When AcRuGeN (P4/nmm, no. 129) is calculated with HSE06, the calculated band gap is 0.00 eV.

We ran HSE06 on Sr2AgBi (Fm-3m, no. 225) and found that its calculated band gap is 0.06 eV.

We ran HSE06 on Ca9Ga10Nb2Si6O42 (P1, no. 1) and found that its calculated band gap is 2.19 eV.

When Zr2Pd2GaSb (I-42d, no. 122) is calculated with HSE06, the calculated band gap is 0.76 eV.